* bare (100) face of TiN, reaction ZrCp(NMe2)3 → Zr(C5H5)(NMe2)2* + NMe2* (ZrCp(NMe2)3 = (cyclopentadienyl)tris(dimethylamido)zirconium) at a full inhibitor layer of butanethiol (bound by BuSH → C4H9S* + ½ H2; 5.6 per nm²), in-plane cell area 1.78 nm², pressure of the gas 10 Pa: transition-state theory on r2SCAN+rVV10 (remark: not checked against measurements; a surface atom is drawn up, over an unknown barrier; from a constrained structure, not a true saddle; its electronic state is in doubt; the final products' energy is unknown; the inhibitors move aside, over an unknown barrier; the reference layer relaxed to a lower form; with estimated vibrations) log10 of the net rate per site in s⁻¹, ignoring competing reactions (150 °C) -71.3, log10 of the net rate per site in s⁻¹, ignoring competing reactions (250 °C) -59.0, log10 of the net rate per site in s⁻¹, ignoring competing reactions (350 °C) -50.7
* monoclinic HfO2(001) after amination to coverages of 3.8 nm⁻² bridging NH2 and 3.8 nm⁻² bridging OH, reaction O-H* + Ru(EtCp)2 → O-Ru(EtCp)* + EtCpH (Ru(EtCp)2 = bis(ethylcyclopentadienyl)ruthenium), in-plane cell area 1.06 nm², pressure of the gas 10 Pa: transition-state theory on ωB97M-V//r2SCAN+rVV10 (remark: not checked against measurements; the slab has a lower form) Arrhenius activation energy of desorption of the gaseous product (250 °C) 0.76 eV, log10 of the rate constant of desorption of the gaseous product in s⁻¹ (250 °C) 11.2
* clean copper (100) surface, reaction Ru(EtCp)2 → C14H17Ru* + H* (by C-H scission; Ru(EtCp)2 = bis(ethylcyclopentadienyl)ruthenium) at a full inhibitor layer of (dimethylamino)trimethylsilane (bound by SiMe3(NMe2) → SiC5H14N* + ½ H2; 2.0 per nm²), in-plane cell area 1.01 nm², pressure of the gas 10 Pa: transition-state theory on rev-vdW-DF2//r2SCAN+rVV10 (remark: not checked against measurements; crowded by its periodic images; with estimated vibrations) Arrhenius activation energy of the reaction from the adsorbed state (250 °C) 1.97 eV, log10 of the rate constant of the reaction from the adsorbed state in s⁻¹ (250 °C) -5.3
* clean ruthenium (0001) surface, bis(ethylcyclopentadienyl)ruthenium adsorbed on a full inhibitor layer of (dimethylamino)dimethyl(3,3,3-trifluoropropyl)silane (bound by SiMe2(C2H4CF3)(NMe2) → SiC7H15NF3* + ½ H2; 1.9 per nm²), less one molecule per cell,, surface cell area 1.57 nm²: optB88-vdW//r2SCAN+rVV10 (remark: not checked against measurements) molecular adsorption energy (negative if bound) -1.58 eV